{"formula": "Au1 O6 V2", "sg": "P-1, triclinic", "xc": "r2SCAN+U", "elastic constant (C44) [GPa]": 35.0, "elastic constant (C55) [GPa]": 37.1, "elastic constant (C66) [GPa]": 10.6, "elastic constant (C14) [GPa]": 18.5, "elastic constant (C15) [GPa]": -12.1, "elastic constant (C16) [GPa]": -11.7}
{"formula": "Al1 Au2 Sn1", "sg": "R-3m, rhombohedral", "xc": "r²SCAN", "permittivity at 633 nm (ε1)": -25, "permittivity at 633 nm (ε2)": 28}
{"formula": "Ce2 Ni7 P4", "sg": "Pmn21, orthorhombic", "xc": "r²SCAN", "states at the Fermi level [per eV per atom]": 0.87}
{"formula": "Ca1 Ga1 Ni2 Sc1", "sg": "Imm2, orthorhombic", "xc": "r²SCAN", "reflectance (450 nm) [%]": 53, "reflectance (550 nm) [%]": 51, "reflectance (633 nm) [%]": 57, "reflectance (650 nm) [%]": 57}